Computed values

According to PET-MAD-S 1.6 (machine-learned potential), the (100) surface of CaSn in Cmcm (7.2 Å film) has a surface energy of 0.98 J/m². According to MACE-MPA-0+D3(BJ) (machine-learned potential), the (010) surface of ScCu2AlO4 in C2/m (7.6 Å film) has a surface energy of 1.33 J/m². At the PBE level, the (110) face of MnCoCuAl in P4mm (d_slab = 6.3 Å) (remark: not the ground state) shows a surface energy of 1.60 J/m². According to optB86b-vdW, the (11-20) surface of AlZr in P-6m2 (7.7 Å film) (remark: doubtful: it includes the strain energy of another functional's geometry) has a surface energy of 1.51 J/m². According to PET-OMAD-S (machine-learned potential), the (11-20) face of MgSnSSe in R3m (d_slab = 3.9 Å) has a surface energy of 0.26 J/m². According to LDA, the (001) face of rock-salt zirconium nitride in Fm-3m (d_slab = 11.5 Å) has a surface energy of 1.79 J/m². At the PBE level, the (111) face of cubic lithium sulfide (d_slab = 13.2 Å) shows a surface energy of 0.33 J/m². At the PBE+D3(BJ) level, the (11-20) face of Mg3ZnSe4 in R-3m (d_slab = 5.7 Å) (remark: doubtful: it includes the strain energy of another functional's geometry) shows a surface energy of 1.18 J/m². At the PET-OMat-S (machine-learned potential) level, the (100) face of BaSrSi4 in I-4m2 (d_slab = 4.5 Å) shows a surface energy of 0.66 J/m². According to PBE, the (010) surface of Nb2AsP in Imm2 (5.1 Å film) (remark: doubtful: it includes the strain energy of another functional's geometry) has a surface energy of 2.51 J/m². At the PBEsol level, the (10-10) surface of CaHgSb in P-62m (20.7 Å film) shows a surface energy of 0.36 J/m². According to vdW-DF-cx, the (11-20) face of MgCdZn2S4 in R3m (d_slab = 5.9 Å) (remark: doubtful: it includes the strain energy of another functional's geometry) has a surface energy of 0.68 J/m². According to MACE-MPA-0 (machine-learned potential), the (100) face of CoNiSi2 in P2_1 (d_slab = 4.5 Å) has a surface energy of 1.38 J/m². According to PET-OMat-S (machine-learned potential), the (10-11) surface of Co6MoSi6 in P6/mmm (7.3 Å film) has a surface energy of 1.96 J/m². At the PBE level, the (010) face of SnGeO4 in Cmmm (d_slab = 6.6 Å) shows a surface energy of 0.78 J/m². At the CHGNet 0.3.0 (machine-learned potential) level, the (100) surface of HfTiO4 in C2 (4.8 Å film) shows a surface energy of 0.65 J/m².